formula; symmetry; method; remark; heat of formation [eV/atom]; lab value
tetragonal Ti3Ta3C4N2; P4mm; GGA-PBEsol; doubtful: it includes the strain energy of another functional's geometry; -1.09; -
CdGeP2; R3m; GGA-PBEsol; -; 0.04; CdGeP2 (I-42d): formation enthalpy = -97.2 kJ/mol, or -0.252 eV/atom
tetragonal SnSi2; I41/amd; r2SCAN+D3(BJ); -; 0.35; -
Cu3CrF6; I4/mmm; PBE+U; -; -1.68; -
orthorhombic Ag3CuNi2Sn2; Amm2; GGA-PBEsol; -; 0.04; -
orthorhombic ZnSiO3; Ibam; GGA-PBEsol; -; -2.23; ZnSiO3 (phase not stated): formation enthalpy = -1263 kJ/mol, or -2.6171 eV/atom (298 K)
cubic La2RuBiO6; Fm-3m; SevenNet-l3i5 (machine-learned potential); -; -1.80; -
Al2GeSiO7; Cm; LDA; doubtful: it includes the strain energy of another functional's geometry; -2.88; -